LiGaSSe in #24, under biaxial strain of -3% in the (010) plane; r2SCAN meta-GGA; frequency of the lowest Γ-point optical mode (negative values denote imaginary frequencies): 90.49 cm-1
CsK3AuCl3 in #221, (111) plane strained biaxially by +3%, remaining dimensions unchanged; r2SCAN meta-GGA; frequency of the lowest Γ-point optical mode (negative values denote imaginary frequencies): 23.33 cm-1; average ε_∞: 2.500; orientationally averaged refractive index in the long-wavelength limit: 1.581; optical birefringence (extraordinary minus ordinary): -0.003